Simulation summary

| crystal | space group | system | experiment | theory | remark | result |
|---|---|---|---|---|---|---|
| Bi3O4Br | P4/mmm | neutral Bi vacancy (8-fold site), 32-atom cell, from the pure elements | - | DFT-LDA | doubtful: it includes the strain energy of another functional's geometry | formation energy 7.3 eV |
| Al1 Nb1 O7 Sc2 | No. 8 | - | - | HSE | - | computed widest gap near the Fermi level 5.885 eV; computed gap between filled and empty levels 5.885 eV |
| Ga3 N1 P2(010) surface | No. 44 | t_film = 21.9 Å | - | GGA-PBEsol | - | electron affinity 4.9 eV |
| In2GaTeSe2 | Cm | sheet, 1 layer | - | GW (G0W0@r2SCAN) | - | computed band gap 3.0 eV |
| Al5 Ba1 Sc4 | No. 123 | - | - | PET-MAD-S 1.6 (machine-learned potential) | - | lowest optical phonon at the zone centre (negative if imaginary) 69.78 cm⁻¹ |
| Mo13 Ti3 | No. 38 | Va_Mo⁰ defect (site 1 of 7), Ti-rich limit, 32-atom supercell | - | MS1 | doubtful: it includes the strain energy of another functional's geometry | formation energy 3.5 eV |
| Br1 Cl5 Cs2 Ge1(100) surface | No. 107 | t_film = 14.7 Å | - | HISS | - | electron affinity 4.2 eV |
| C1 Nb2 S1 Se1 | - | Va_Nb⁰ defect (6-fold site) in a sheet, 35-site supercell | - | MVS | - | density of states within about 0.4 eV of the Fermi level 0.274 states/eV per atom |
| Cu2ZnGeS4 | Fmm2 | - | Cu2ZnGeS4 (wurtz-stannite, Pmn21): band gap 2.14 eV (indirect, E parallel to b, extrapolated to 0 K, polarised optical absorption) | HSE | - | computed band gap 1.8 eV |
| S1 Sb4 Te5 | - | Va_Te⁰ defect (site 5 of 5) in a sheet, 20-site supercell | - | TASK | doubtful | electron affinity 4.1 eV |
| Cs1 S1 | No. 189 | - | - | PET-OMAD-S (machine-learned potential) | - | formation energy -1.0 eV/atom |
| C2 Si7 Sn3 | No. 8 | - | - | PET-OMat-S (machine-learned potential) | - | elastic Debye temperature 325.7 K |
| Co1 Cu3 Rh2 Si6 Zr3 | No. 22 | - | - | r²SCAN | - | mean distance from Co to its 8 nearest neighbours 2.466 Å |
| Pd1 Pt1 Si1 | No. 129 | - | - | MACE-MPA-0 (machine-learned potential) | - | volume 15 Å³/atom |
| Al3 In1 N2 P2(11-20) surface | No. 156 | t_film = 3.5 Å | - | HSE | - | ionization potential 6.2 eV |
| Au1 Mn1 Pd2 | No. 123 | Mg_Mn defect, 12.5% Mg doping | - | r²SCAN | - | density of states within about 0.4 eV of the Fermi level 0.418 states/eV per atom; spin polarisation near the Fermi level -7.11 %; net spin moment of the cell 31.66 μB; largest spin moment on one atom 4.324 μB |
| Ta2Ti2Cu3 | P3m1 | - | - | HSE | - | density of states within about 0.4 eV of the Fermi level 0.819 states/eV per atom; shear modulus (Hill average) 54.32 GPa; Young's modulus (Hill average) 146.3 GPa; highest zone-centre vibration of the computed cell 341.1 cm⁻¹; Poisson's ratio (Hill average) 0.347; longitudinal speed of sound in a polycrystal 4.738 km/s |
| RbNa4I5 | C2/m | (110) surface, 8.8 Å film | - | HSE | - | surface energy 0.2 J/m2 |
| Ge1 Se4 Sn1 | No. 15 | isolated sheet, 2 ML | - | HSE06+D3 | - | computed band gap 0.9 eV |
| Al1 Ni2 Ti2(100) surface | No. 127 | t_film = 6.7 Å | - | SevenNet-l3i5 (machine-learned potential) | - | surface energy 1.9 J/m2 |
| vanadium monoboride (VB) | No. 62 | Va_V⁰ defect, 32-site supercell | - | GGA-PBEsol | - | density of states within about 0.4 eV of the Fermi level 0.389 states/eV per atom |
| MnCo2Se6 | C2/m | - | - | rVV10 | - | volume 19 Å³/atom |
| Ca2 Cu3 Ge1 | No. 194 | Si_Ge defect, 1 out of 6 | - | GGA-PBEsol | - | density of states within about 0.4 eV of the Fermi level 0.405 states/eV per atom |
| Co1 Si1 Y1(100) surface | No. 129 | t_film = 5.9 Å | - | HSE | - | work function 3.3 eV |